First-principles data

According to rev-vdW-DF2, the reaction Al(C2H5)2(dmap)* → Al(C2H5)(dmap)* + C2H5* on Al-terminated Ni2Al3(10-11) (dmap: 1-dimethylamino-2-propoxide) (remark: this method puts whole depositions too far uphill) has a reaction energy (each species adsorbed separately) of -0.62 eV.
According to rev-vdW-DF2, Ta(CH$_{3}$)$_{3}$(NH)Cl$_{2}$* → Ta(CH$_{3}$)$_{3}$Cl$_{2}$* + NH* on the N-terminated ε-TaN(10$\bar{1}$1) surface (remark: this method puts whole depositions too far uphill) has a reaction energy (each species adsorbed separately) of -1.14 eV.
At the rev-vdW-DF2 level, SiF2I2* → SiFI2* + F* on the Si-terminated Mo5Si3(110) surface (remark: not checked against measurements) shows a reaction energy (each species adsorbed separately) of -0.90 eV.
According to RPBE//rev-vdW-DF2, SiH$_{2}$I$_{2}$* dissociation into SiH$_{2}$I* and I* on Si-terminated NiSi$_{2}$(111) with 15.6 preadsorbed Ni atoms per nm² (1.15 nm² cell) (remark: not checked against measurements; an adsorbed state may be short-lived; it may split as it lands) has a reaction energy (each species adsorbed separately) of -0.79 eV.
According to rev-vdW-DF2//r²SCAN+rVV10, the reaction N-GaMe2* + NH3 + NH3 → N-GaMe(NH2)* + CH4 + NH3 (co-reactant's ligand exchange; following N-H* + GaMe3 → N-GaMe2* + CH4; the grafted Ga is bonded to one N and one NH2 of the surface) on β-Si$_{3}$N$_{4}$(0001) (NH$_{2}$: 6.0/nm², NH: 6.0/nm²) (1.50 nm² cell) (remark: not checked against measurements; other bonds change too) has a reaction energy (from the separated reactants to the separated products) of -0.61 eV and a desorption energy of both gaseous products of 0.37 eV.
At the rev-vdW-DF2 level, the reaction Ni(iPr-dad)2* + O* → Ni(CH3CH(CH3)NCHCHNC(CH3)CH3)(iPr-dad)* + OH* on Ni(111) (iPr-dad: 1,4-diisopropyl-1,4-diazabutadiene) (remark: this method puts whole depositions too far uphill; close to its periodic image, so may depend on the cell's size) shows a reaction energy (each species adsorbed separately) of -0.63 eV.
At the optB88-vdW//rev-vdW-DF2 level, HCOOH* → CHOH* + O* on Mo(321) precovered with 3.6 N(CH$_{3}$)$_{2}$/nm² (1.11 nm² cell) (remark: not checked against measurements; an adsorbed state may be short-lived) shows a reaction energy (each species adsorbed separately) of -0.90 eV.
At the rev-vdW-DF2 level, the NiSi(010) surface step SiCl$_{3}$F(ad) → SiCl$_{2}$F(ad) + Cl(ad) (Ni/Si-terminated, cell edges b < a < c) (remark: not checked against measurements) shows a reaction energy (each species adsorbed separately) of -1.14 eV.